At the SOGGA level, the (010) surface of Hf4Zr2CN5 (space group C2/m) (9.6 Å film) shows a D(E) averaged from about 0.2 eV below to about 0.2 eV above EF of 0.383 states/eV per atom. According to BLYP, TaIr(100) surface (space group Pmma) (d_slab = 13.7 Å) has a D(E) averaged from about 0.2 eV below to about 0.2 eV above EF of 0.602 states/eV per atom. At the HSE06 level, Pd₃AuSb₈(0001) surface (space group R3̄) (d_slab = 7.5 Å) shows a D(E) averaged from about 0.2 eV below to about 0.2 eV above EF of 0.525 states/eV per atom. At the HSE06 level, TiV₂C₂(112̄0) surface (space group R3̄m) (d_slab = 7.3 Å) shows a D(E) averaged from about 0.2 eV below to about 0.2 eV above EF of 0.350 states/eV per atom. According to PBEsol, BaPdIn(101̄0) surface (space group P6̄2m) (d_slab = 6.7 Å) (remark: doubtful) has a D(E) averaged from about 0.2 eV below to about 0.2 eV above EF of 0.613 states/eV per atom. According to r2SCAN, a thin (101̄0)-oriented layer of AuBi (thickness ≈ 12 Å, Sn substituted for the outermost Bi) has a D(E) averaged from about 0.2 eV below to about 0.2 eV above EF of 0.341 states/eV per atom. At the WC level, Y₂ScZn(110) surface (space group P4mm) (d_slab = 9.7 Å) shows a D(E) averaged from about 0.2 eV below to about 0.2 eV above EF of 1.550 states/eV per atom. According to r2SCAN, Sc₂SnN(101̄0) surface (space group P6₃/mmc) (d_slab = 14.1 Å) has a D(E) averaged from about 0.2 eV below to about 0.2 eV above EF of 0.521 states/eV per atom. According to PBEsol, Ca₂O₂Cl₃(010) surface (space group C2/m) (d_slab = 6.0 Å) has a D(E) averaged from about 0.2 eV below to about 0.2 eV above EF of 0.674 states/eV per atom. According to r2SCAN, a thin (100)-oriented layer of Y₂Pd₂In (thickness ≈ 8 Å, Pt substituted for the outermost Pd) has a D(E) averaged from about 0.2 eV below to about 0.2 eV above EF of 0.629 states/eV per atom. At the r2SCAN+rVV10 level, the (110) surface of SnTe3 (space group P4/mmm) (18.9 Å film) shows a D(E) averaged from about 0.2 eV below to about 0.2 eV above EF of 0.399 states/eV per atom. According to HSE06, a (001) film of NdTe (about 10 Å thick, with Mn for the outermost Nd) (remark: doubtful) has a D(E) averaged from about 0.2 eV below to about 0.2 eV above EF of 0.320 states/eV per atom. At the HSE06 level, LaBi₂Sb₂(100) surface (space group Cmcm) (d_slab = 4.5 Å) shows a D(E) averaged from about 0.2 eV below to about 0.2 eV above EF of 0.223 states/eV per atom. According to vdW-DF2, Sr₅Ca (space group P4/mmm) has a D(E) averaged from about 0.2 eV below to about 0.2 eV above EF of 1.260 states/eV per atom. According to r2SCAN, the (100) surface of Nb2CN (space group Imm2) (4.5 Å film) has a D(E) averaged from about 0.2 eV below to about 0.2 eV above EF of 0.665 states/eV per atom. At the r2SCAN level, La₅Ag₃(110) surface (space group P4/mmm) (d_slab = 10.6 Å) shows a D(E) averaged from about 0.2 eV below to about 0.2 eV above EF of 1.147 states/eV per atom. At the PBEsol level, TaNb₁₁(001) surface (space group Immm) (d_slab = 4.9 Å) shows a D(E) averaged from about 0.2 eV below to about 0.2 eV above EF of 0.843 states/eV per atom. At the HSE06 level, the (010) surface of TiMo (space group Pmmn) (4.7 Å film) shows a D(E) averaged from about 0.2 eV below to about 0.2 eV above EF of 0.732 states/eV per atom. At the SCAN+rVV10 level, PtSbSe(100) surface (space group Pmn2₁) (d_slab = 10.2 Å) shows a D(E) averaged from about 0.2 eV below to about 0.2 eV above EF of 0.407 states/eV per atom. According to r2SCAN, ZrAuZn₂ (space group Fm3̄m) has a D(E) averaged from about 0.2 eV below to about 0.2 eV above EF of 0.467 states/eV per atom and a mean Fermi velocity ⟨vF⟩ of 4.819 10⁵ m/s. At the LDA level, CuClI (space group C2/m) shows a D(E) averaged from about 0.2 eV below to about 0.2 eV above EF of 0.474 states/eV per atom. At the HSE06 level, CuSn₄(101) surface (space group P4/nbm) (d_slab = 6.4 Å) shows a D(E) averaged from about 0.2 eV below to about 0.2 eV above EF of 0.383 states/eV per atom. At the PBEsol level, RuCo₂Ag(112̄0) surface (space group P3m1) (d_slab = 5.3 Å) shows a D(E) averaged from about 0.2 eV below to about 0.2 eV above EF of 1.199 states/eV per atom, a spin polarization near the Fermi level of -32.57 % and a maximum local spin moment of 1.894 μ_B. At the r2SCAN+D3(BJ) level, Au2Sn3 (space group R-3c) shows a D(E) averaged from about 0.2 eV below to about 0.2 eV above EF of 0.410 states/eV per atom. According to v2-sregTM, NbTi₅C₆(010) surface (space group C2/m) (d_slab = 4.6 Å) has a D(E) averaged from about 0.2 eV below to about 0.2 eV above EF of 0.541 states/eV per atom. At the PBEsol level, Au₈In(100) surface (space group C2/m) (d_slab = 12.9 Å) (remark: doubtful) shows a D(E) averaged from about 0.2 eV below to about 0.2 eV above EF of 0.328 states/eV per atom. At the PBEsol level, Mn₃Ni(100) surface (space group I4/mmm) (d_slab = 8.7 Å) (remark: doubtful) shows a D(E) averaged from about 0.2 eV below to about 0.2 eV above EF of 1.104 states/eV per atom, a spin polarization near the Fermi level of -20.33 % and a maximum local spin moment of 2.781 μ_B. At the PBEsol level, Ni₂SnSb(112̄0) surface (space group P6̄m2) (d_slab = 5.9 Å) shows a D(E) averaged from about 0.2 eV below to about 0.2 eV above EF of 0.541 states/eV per atom. According to AM05, Mg₂Pd₄AuBi(112̄0) surface (space group R3̄m) (d_slab = 4.5 Å) has a D(E) averaged from about 0.2 eV below to about 0.2 eV above EF of 0.542 states/eV per atom. According to LDA, a 2D form of Nb₂WS₆ (space group C2/m) (thickness 1 layer) (remark: doubtful) has a D(E) averaged from about 0.2 eV below to about 0.2 eV above EF of 0.369 states/eV per atom. At the HISS level, CoNiCu₂(112̄0) surface (space group R3m) (d_slab = 3.7 Å) shows a D(E) averaged from about 0.2 eV below to about 0.2 eV above EF of 0.213 states/eV per atom, a spin polarization near the Fermi level of 7.75 % and a maximum local spin moment of 2.375 μ_B. At the r2SCAN-L level, the (001) surface of PtPd2Cu (space group Cmcm) (9.6 Å film) (remark: doubtful) shows a D(E) averaged from about 0.2 eV below to about 0.2 eV above EF of 1.454 states/eV per atom.